Calculated properties

The Ta-F pair (Ta_{Hf}–F_{O}) in ordered Hf0.5Zr0.5O2 [Pc, #7] (polar orthorhombic phase, Hf and Zr in alternate (001) planes, charge -2, on the O site with 2 Hf at 2.13 to 2.25 Å and 2 Zr at 2.13 to 2.26 Å, atom: Hf with 6 O at 2.05 to 2.21 Å and 1 F at 2.18 Å, 2.2 Å from the defect) was studied in r2SCAN ΔSCF (remark: such values missed their lab check, which had only other elements; the frozen core may make Hf's shifts 10 to 20% too large), where its initial-state term of ΔEB(Hf 4f) (defective minus perfect crystal) equals -0.13 eV.